Computed values

formula & symmetry & system & theory & shortest sulfur-aluminum distance [Å] & off-center displacement of S from the vacancy at the nearest ideal Pt site [Å] \\
\hline
platinum dialuminide & Fm-3m, #225 & S trapped at a vacancy of Pt, S in 8-fold Al coordination & DFT-r2SCAN & 2.69 & 0.00 \\